Calculated properties

[rev-vdW-DF2//r²SCAN+rVV10] TiN(111) terminated by a full O overlayer where the next N plane would sit, with one H per three O, reaction O-H* + Zr(NMe2)4 → O-Zr(NMe2)3* + HNMe2 (Zr(NMe2)4 = tetrakis(dimethylamido)zirconium), lateral cell area: 0.93 nm² (remark: r2SCAN+rVV10 missed its lab check on barriers; from a constrained structure, not a true saddle): transition-state energy (relative to the separated reactants) = -1.46 eV
[rev-vdW-DF2//r²SCAN+rVV10] amorphous RuO2 film on Ru(0001) bearing 3.8 OH/nm² (model of the native oxide on Ru), reaction O-[C3H9Si]* + MoCl5 → O-MoCl4* + [C3H9Si]Cl at a full inhibitor layer of (dimethylamino)trimethylsilane (bound by SiMe3(NMe2) + H* → SiC3H9* + C2H7N; 2.5 per nm²), less one molecule per cell,, lateral cell area: 1.57 nm² (remark: not checked against measurements; a surface atom is drawn up, over an unknown barrier; an unconfirmed saddle; its electronic state is in doubt; one patch of a glass that a learned potential made; other bonds change too): transition-state energy (relative to the separated reactants) = 0.77 eV, activation barrier (from the adsorbed state) = 2.32 eV
[HSE06-D3(BJ)//r²SCAN+rVV10] a-SiO2 with an OH site density of 4.1 sites/nm², reaction [C7H17NO2Si]H* + Hf(NMe2)4 → [C7H17NO2Si]Hf(NMe2)3* + HNMe2 (Hf(NMe2)4 = tetrakis(dimethylamido)hafnium) at a full inhibitor layer of (3-aminopropyl)triethoxysilane (bound by APTES + H* → SiC7H18NO2* + C2H6O; 1.4 per nm²), lateral cell area: 1.45 nm² (remark: not checked against measurements; a higher saddle may lie on the way; one patch of a glass that a learned potential made; the slab has a lower form): transition-state energy (relative to the separated reactants) = -0.27 eV, activation barrier (from the adsorbed state) = 0.46 eV
[optB88-vdW//r²SCAN+rVV10] W (110), bare, reaction Mo(cht)(CO)3 → C10H7MoO3* + H* (by C-H scission; Mo(cht)(CO)3 = tricarbonyl(cycloheptatriene)molybdenum) at a full inhibitor layer of bis(dimethylamino)dimethylsilane (bound by SiMe2(NMe2)2 → SiC4H12N* + C2H6N*; 1.3 per nm²), lateral cell area: 1.48 nm² (remark: not checked against measurements; the inhibitors move aside, over an unknown barrier; the top may be a constrained point on the way into the layer): transition-state energy (relative to the separated reactants) = 0.92 eV, shift of the transition-state energy by the inhibitor (inhibited less uninhibited surface, each at its best site) = 5.63 eV
[rev-vdW-DF2//r²SCAN+rVV10] a-Al2O3 with an OH site density of 7.2 sites/nm², reaction O-H* + Hf(NMe2)4 → O-Hf(NMe2)3* + HNMe2 (Hf(NMe2)4 = tetrakis(dimethylamido)hafnium) at a full inhibitor layer of butylphosphonic acid (bound by BuPO3H2 + OH* → PC4H10O3* + H2O; 5.4 per nm²), less one molecule per cell,, lateral cell area: 1.11 nm² (remark: not checked against measurements; from a constrained structure, not a true saddle; one patch of a glass that a learned potential made; the reference layer relaxed to a lower form; the slab has a lower form): transition-state energy (relative to the separated reactants) = 5.43 eV, activation barrier (from the adsorbed state) = 6.22 eV
[ωB97M-V//r²SCAN+rVV10] a-HfO2 with an OH site density of 6.7 sites/nm², reaction [C4H9S]* + Hf(MeCp)2Me(OMe) → Me* + [C4H9S]Hf(MeCp)2(OMe) (Hf(MeCp)2Me(OMe) = methoxo(methyl)bis(methylcyclopentadienyl)hafnium) at a full inhibitor layer of butanethiol (bound by BuSH + OH* → C4H9S* + H2O; 3.3 per nm²), less one molecule per cell,, lateral cell area: 1.19 nm² (remark: not checked against measurements; one patch of a glass that a learned potential made): transition-state energy (relative to the separated reactants) = 0.25 eV, activation barrier (from the adsorbed state) = 1.33 eV, reaction energy (from the separated reactants to the adsorbed products) = 0.20 eV, reaction energy (from the separated reactants to the separated products) = 1.61 eV
[r²SCAN+rVV10] Ru (0001), bare, reaction RuCpEt(CO)2 → Ru(C5H5)Et(CO)* + CO* (RuCpEt(CO)2 = dicarbonyl(cyclopentadienyl)(ethyl)ruthenium) at a full inhibitor layer of acetic acid (bound by AcOH → C2H3O2* + ½ H2; 7.6 per nm²), lateral cell area: 1.57 nm² (remark: not checked against measurements; a surface atom is drawn up, over an unknown barrier; the top may be a constrained point on the way into the layer): transition-state energy (relative to the separated reactants) = 4.89 eV, shift of the transition-state energy by the inhibitor (inhibited less uninhibited surface, each at its best site) = 8.06 eV
[r²SCAN+rVV10] amorphous Si3N4 with 4.3 NH2 and 4.3 NH per 100 Å² of surface, reaction N-H* + MoCl5 → N-MoCl4* + HCl at a full inhibitor layer of hexafluoroacetylacetone (enol) (bound by Hhfac + NH2* → C5HO2F6* + NH3; 1.7 per nm²), lateral cell area: 1.16 nm² (remark: not checked against measurements; its edge-sharing tetrahedra may be unusually reactive; one patch of a glass that a learned potential made; the slab has a lower form): transition-state energy (relative to the separated reactants) = 0.65 eV, activation barrier (from the adsorbed state) = 1.31 eV, shift of the transition-state energy by the inhibitor (inhibited less uninhibited surface, each at its best site) = 1.65 eV, reaction energy (from the separated reactants to the adsorbed products) = 0.28 eV, reaction energy (from the separated reactants to the separated products) = 0.10 eV